r2SCAN predicts that the point defect Vac_Ca[0] in Ca2Mg5As3N2 (I4/mmm) (vs. pure elements, 24 atoms/cell) has a formation energy of 5.29 eV.
HSE06 gives the (100) surface of NdY3S6 (P21/m) (10.3 Å film) an ionisation energy of 5.72 eV.
GFN1-xTB (tight binding) predicts that Ag2CdBr4 (Fmm2) has an average volume per atom of 33.5 Å^3/atom.
HSE06 predicts that CeNi2Si2(100) surface (I4/mmm) (4.0 Å slab) has a density of electronic states g(E) within roughly 0.2 eV on either side of the Fermi level of 0.645 states/eV per atom.
MS-PBEl predicts that a neutral Ga interstitial in La2GaAl7 (P4mm) (30-atom cell) has a density of electronic states g(E) within roughly 0.4 eV on either side of the Fermi level of 0.468 states/eV per atom.
r2SCAN predicts that a neutral H interstitial in SrW4O12 (Im-3m) (34-atom cell, from the pure elements) (remark: doubtful: the cell's symmetry or starting geometry may have kept it from a lower structure) has a formation energy of 3.39 eV.
r2SCAN gives a neutral Ca-on-Al antisite in Ca5Mg4Al (P4/mmm) (40-atom cell) a mean outward relaxation of the nearest neighbours around the defect of 0.199 Å and a maximum atomic displacement in the host lattice of 0.244 Å.
PBEsol predicts that the point defect Vac_Cu[0] in ZrCuAl2 (P4/mmm) (vs. pure elements, 32 atoms/cell) has a formation energy of 1.78 eV.
r2SCAN+SOC predicts that the point defect Ga_Sn (site 1 of 2) in InSn3Te4 (P4/mmm) (1 of 12 replaced) has a density of electronic states g(E) within roughly 0.4 eV on either side of the Fermi level of 0.278 states/eV per atom.
HSE06 predicts that the (100) surface of HfZrCN (I-4m2) (11.5 Å film) has a calculated band gap of 0.00 eV.
HSE06 gives the (11-20) surface of Au3In3Sn (R-3) (8.2 Å film) (remark: doubtful: it includes the strain energy of another functional's geometry) a γ_surf of 0.46 J m-2.
LDA predicts that the point defect Pb_Tl in RbTlI2 (R3m) (1 of 7 replaced) (remark: doubtful: the moment doesn't fit the electron count, so bands are partly filled on this k-mesh) has a M_tot per cell of 0.750 μB and a largest on-site spin moment of 0.455 μB.
HSE06 predicts that In substituting for Mo (site 2 of 2) in ZrWMo2S8 (P3m1) (1 in 8) has a density of electronic states g(E) within roughly 0.4 eV on either side of the Fermi level of 0.156 states/eV per atom.
PBEsol+DMFT predicts that the point defect Mo_Te[0] (site 3 of 3) in W3MoS5Te3 (Cm) (simulation box of 24 atoms) has a largest long-lived d-shell local moment in the paramagnetic state of 1.850 μB and a maximum instantaneous local moment of a d shell of 2.408 μB.
HSE06 predicts that Nb2S(100) surface (C2/m) (6.8 Å slab) has a work function of 3.84 eV.
r2SCAN+rVV10 gives TiFe6Sn6 (P6/mmm) (remark: not the ground state) a density of electronic states g(E) within roughly 0.4 eV on either side of the Fermi level of 0.445 states/eV per atom, a spin polarisation near the Fermi level of -25.18 % and a largest on-site spin moment of 2.661 μB.